* NiAs-type TiSe (space group P63/mmc), Mg substituting for Ti, 1 in 18: DFT (r2SCAN) substitution energy 0.48 eV
* BaGa4O7 (space group Pmn21), Al substituting for Ga (site 1 of 2), 1 in 16: AM05 (remark: doubtful: it includes the strain energy of another functional's geometry) substitution energy -2.63 eV
* Ca₆YSe₈ (space group I4/mmm), Ta_Ca, substituted fraction x = 1/12: DFT (r2SCAN) substitution energy 2.21 eV
* PbSn₂HgTe₄ (space group Pmmm), Sb_Sn, substituted fraction x = 1/8: DFT (PBEsol) substitution energy 0.48 eV
* MgHgSe₂ (space group Pmn2₁), Sb_Se (next to 1 Hg and 3 Mg), substituted fraction x = 1/16: vdW-DF (remark: doubtful: it includes the strain energy of another functional's geometry) substitution energy 2.75 eV
* MgCu2-type TmAl₂, Y_Tm, substituted fraction x = 1/8: DFT (PBEsol) substitution energy -0.21 eV
* Sr₂Zn₅Sn₃ (space group Cmm2), Ca_Sr (next to 4 Sn and 12 Zn), substituted fraction x = 1/6: DFT (r2SCAN) substitution energy 0.29 eV
* delafossite silver gallium oxide (space group R3̄m), Zr_Ga, substituted fraction x = 1/7: DFT (r2SCAN) substitution energy -2.90 eV
* red lead (Pb₃O₄) (space group P4₂/mbc), P_O (site 2 of 2), substituted fraction x = 1/16: DFT (LDA) (remark: doubtful: it includes the strain energy of another functional's geometry) substitution energy 4.56 eV
* Hf₃Cu (space group P4/mmm), Ni_Cu, substituted fraction x = 1/8: DFT (r2SCAN) substitution energy -0.48 eV
* Pt3Al (space group P4/mbm), Na substituting for Pt (site 3 of 3), 1 in 24: r2SCAN+D3(BJ) (remark: doubtful: a label or description may not fit the structure that was computed) substitution energy 0.89 eV
* nickel diphosphide (NiP₂) (space group Pnnm), Co_Ni, substituted fraction x = 1/8: MS1 (remark: doubtful: it includes the strain energy of another functional's geometry) substitution energy -0.59 eV
* Hf₃Ta₄C₇ (space group P1̄), W_Hf (site 2 of 2), substituted fraction x = 1/6: PET-OMat-S (machine-learned potential) substitution energy 2.62 eV
* Ni₃In (space group P6₃/mmc), Nb_In, substituted fraction x = 1/6: hybrid DFT (HSE06) (remark: doubtful) substitution energy -0.09 eV
* Pd3Te4 (space group I41/amd), Pt substituting for Pd (4-fold site), 1 in 12: PET-OMat-S (machine-learned potential) substitution energy 0.18 eV
* TaW5Mo3 (space group P-1), Hf substituting for Ta, 1 in 4: DFT (PBEsol) substitution energy 0.27 eV
* Sn2S3Te (space group P1), Se substituting for Te (site 1 of 2), 1 in 4: PET-OMAD-S (machine-learned potential) (remark: doubtful: it includes the strain energy of another functional's geometry) substitution energy -0.47 eV
* Mg6Ga5N (space group R-3c), Si substituting for Ga (10-fold site), 1 in 10: DFT (r2SCAN) substitution energy 0.70 eV
* Sr₂CuGa (space group R3m), Ca_Sr (site 1 of 2), substituted fraction x = 1/14: DFT (r2SCAN) substitution energy -0.03 eV
* Ba₅Sb₄ (space group P2₁/c), Pb_Sb (7-fold site), substituted fraction x = 1/16: hybrid DFT (HSE06) substitution energy 2.01 eV
* NiB₂SiO₆ (space group R3̄), Bi_Ni, substituted fraction x = 1/7: r2SCAN+rVV10 substitution energy 3.31 eV
* CaIrAl₄Si₂ (space group P4/mmm), Sr_Ca, substituted fraction x = 1/4: hybrid DFT (HSE06) substitution energy -0.13 eV
* 2H ε-gallium selenide, Bi_Ga (site 1 of 2), substituted fraction x = 1/16: r2SCAN+D3(BJ) substitution energy 2.43 eV
* SrLa2SnO6 (space group P21/c), In substituting for Sn, 1 in 4: BLYP (remark: doubtful: it includes the strain energy of another functional's geometry) substitution energy 0.66 eV